Simulation summary

At the r2SCAN+U+rVV10 level, the potassium lead manganese chloride K<sub>3</sub>PbMn<sub>2</sub>Cl<sub>9</sub> (P-3m1, no. 164) shows a mean electron effective mass of 1.60 m_e. At the r2SCAN+rVV10 level, BaSrZnSe3 (Pnma) shows a mean electron effective mass of 0.47 m_e. At the r2SCAN level, CaZnSbH (P3m1, no. 156) shows a mean electron effective mass of 0.26 m_e. At the r2SCAN+rVV10 level, Ba3LuCrS6 (R-3c) shows a mean electron effective mass of 2.10 m_e. At the r2SCAN level, the cesium actinium molybdenum oxide CsAcMo<sub>2</sub>O<sub>8</sub> (P-3m1, no. 164) shows a mean electron effective mass of 2.10 m_e. At the r2SCAN+rVV10 level, the cesium gadolinium zinc selenide CsGdZnSe<sub>3</sub> (Cmcm, no. 63) shows a mean electron effective mass of 4.30 m_e. At the r2SCAN+rVV10 level, KLi2CuI4 (I-42m) shows a mean electron effective mass of 0.33 m_e. According to r2SCAN, SrTi2O5 (C2) has a mean electron effective mass of 1.10 m_e. At the r2SCAN+U level, TlFe<sub>3</sub>(CO<sub>3</sub>)<sub>4</sub> (C2, no. 5) shows a mean electron effective mass of 7.60 m_e. According to r2SCAN+rVV10, LiTl<sub>3</sub>Te<sub>2</sub>Se<sub>6</sub> (C2/m, no. 12) has a mean electron effective mass of 0.15 m_e. According to r2SCAN+rVV10, C<sub>5</sub>H<sub>12</sub>CuIN<sub>2</sub>S (P-1, no. 2) has a mean electron effective mass of 2.70 m_e. At the r2SCAN+U level, SrMn(BO<sub>3</sub>)<sub>2</sub> (R-3, no. 148) shows a mean electron effective mass of 5.90 m_e.